tetragonal (P42/nmc) Hf0.5Zr0.5O2 with Sn on 6.25% of the cation sites, clamped to the polar phase's (001) plane at -2% biaxial strain, in its own lowest orientation, one quasi-random Hf15Zr15Sn2O64 cell; r2SCAN+rVV10 (remark: the tetragonal cell is distorted, and is tetragonal only on average); ⟨Z*⟩ of Sn: 4.40 e; ⟨Z*⟩ of Hf: 5.24 e; ⟨Z*⟩ of Zr: 5.37 e; ⟨Z*⟩ of O: -2.63 e
Sn-doped polar orthorhombic (Pca2_1) ZrO2 with Sn on 3.12% of the cation sites and uncompensated vacancies on 3.12% of the O sites, stress-free, Zr31SnO62 SQS supercell, one configuration; r2SCAN+rVV10; ⟨Z*⟩ of Sn: 2.09 e; ⟨Z*⟩ of Zr: 5.41 e; ⟨Z*⟩ of O: -2.74 e